Simulation summary

[r2SCAN meta-GGA] Ge-fresnoite (TiBa2Ge2O8) (P4bm, no. 100): valence-band hole effective mass within the ab plane = 3.2 m_e
[r2SCAN+rVV10] Cs2ReBr5Cl (I4mm): valence-band hole effective mass within the ab plane = 3.4 m_e, hole effective mass along the c axis = 1.7 m_e
[r2SCAN meta-GGA] WCaON2 (Pmc2_1, no. 26): mh* (∥ b) = 1.1 m_e, hole effective mass along the a axis = 1.1 m_e, hole effective mass along the c axis = 1.1 m_e
[r2SCAN meta-GGA] MoSr3N4 (C2/c, no. 15): mh* (14° from a) = 8.9 m_e, mh* (∥ b) = 18 m_e, m* of holes at 14° from the normal to (001) = 22 m_e
[r2SCAN meta-GGA] CsLi2O3H3 (P2_1/m, no. 11): mh* (29° from a) = 4.7 m_e, m* of holes at 29° from the normal to (001) = 5.9 m_e, mh* (∥ b) = 15 m_e
[r2SCAN+rVV10] Sc2Te3 (R-3m, no. 166): valence-band hole effective mass within the ab plane = 0.50 m_e, hole effective mass along the c axis = 0.39 m_e
[r2SCAN meta-GGA] W2CuErO8 (P-1, no. 2): hole mass mh at 16° off the b-axis = 2.4 m_e, hole effective mass at 7° from the a* axis = 3.7 m_e, mh* (6° from c) = 8.6 m_e
[r2SCAN+rVV10] NbHS2 (R3m, no. 160): valence-band hole effective mass within the ab plane = 0.76 m_e, hole effective mass along the c axis = 1.9 m_e
[r2SCAN+U] Ni2CoMn3P6O24 (P1, no. 1): hole mass 9° off [1−1−1] = 1.5 m_e, hole mass 9° off [1−11] = 3.7 m_e, hole mass 2° off [11−1] = 41 m_e
[r2SCAN+rVV10] Cs2PbBe2Se4 (C2/m): mh* (∥ b) = 0.65 m_e, mh* (13° from a) = 0.96 m_e, m* of holes at 13° from the normal to (001) = 4.5 m_e
[r2SCAN+rVV10] C4H8F4O2Te (C2/c): hole mass 24° off [101] = 1.6 m_e, hole mass 14° off [10−1] = 1.9 m_e, mh* (∥ b) = 4.2 m_e
[r2SCAN+rVV10] K3Ag2CeBr9 (P-3m1): valence-band hole effective mass within the ab plane = 2.5 m_e, hole effective mass along the c axis = 4.7 m_e